Calculated properties

corundum (Al2O3), O self-interstitial (O_i), charge -1, spin 1/2, about C2 symmetry | r²SCAN on HSE06 geometries (remark: this charge is never the stable one) | integrated spin density summed over all Al sites: -0.01 electrons | integrated spin density summed over all O sites: 1.02 electrons
amorphous InGaZnO4 (cooled at 3 K/ps), 96 O atoms, defect-free, quenched sample 8 | LAK on r²SCAN geometries (remark: such values missed their lab check; a learned potential made the glass) | ¹⁷O C_Q magnitude averaged over all sites: 3.12 MHz | magnitude of the ¹⁷O quadrupole coupling constant C_Q averaged over the 37 atoms with 3 metal nearest neighbors: 4.22 MHz | magnitude of the ¹⁷O quadrupole coupling constant C_Q averaged over the 58 atoms with 4 metal nearest neighbors: 2.41 MHz
Al in Fm-3m, (111) cleavage through a layer of substitutional Hf on Al sites, 3.63 Hf per nm² or 1 per 4 primitive cells of the plane, neutral cell, cut between atomic planes 2.30 Å apart | r2SCAN | rigid decohesion energy at an opening of 2.2 Å: 1.902 J m⁻² | energy per unit area to pull the two halves far apart without relaxation: 2.125 J m⁻²
CH2CH/IrAl(110) with mixed Al/Ir termination | rev-vdW-DF2 | shortest C–Ir bond length between adsorbate and surface: 2.08 Å | shortest C–Al bond length between adsorbate and surface: 2.30 Å | longest C-H bond length in the adsorbate: 1.12 Å | C-C bond length of the adsorbed species: 1.44 Å
Cl at the Σ3 (111)[1-10] symmetric tilt grain boundary in bcc Mo, substituting for Mo, 2.91 solute atoms per nm² | PBEsol + Landauer transport (remark: the same calculation in r2SCAN missed its lab check on pure metals' clean boundaries; the solute changed the boundary's structure; may not be converged) | additional specific resistance due to the solute: 0.17 fΩ m² | AR: 0.942 fΩ m² | 1 − T̄ (T̄ = mean electron transmission probability): 54.1 % | areal Landauer conductance: 0.5742 ×10¹⁵ S/m²
B1 P1 in F-43m, extrinsic stacking fault (ESF) on (111) | r2SCAN | expansion normal to the fault plane: 0.049 Å | change in electron potential energy across the fault in the direction of the cation face: -0.093 eV
Si(111) with a single bromine atom chemisorbed on each first-layer silicon atom, etch step (*Si)3SiBr + H2O(g) → (*Si)2SiBr(OH) + *SiH (H2O breaking the Si-Si back bond), 1.15 nm² cell | HSE06-D3(BJ)//r²SCAN+rVV10 with a CCSD(T) cluster correction (remark: r2SCAN+rVV10 missed its lab check on barriers; a higher saddle may lie on the way) | reaction barrier measured from the adsorbed initial state: 2.98 eV | transition state energy ETS referenced to the free reactants: 2.92 eV | reverse barrier height: 2.09 eV | overall energy barrier (largest rise from any state to a later one): 2.98 eV
S substituting for Mo at the (112)[1-10] symmetric tilt grain boundary in C11b MoSi2, 2.44 solute atoms per nm² | r2SCAN | minimum S-Si internuclear distance: 2.34 Å | minimum S-Mo internuclear distance: 2.59 Å | increase in normal expansion over the pure, solute-free grain boundary: 0.16 Å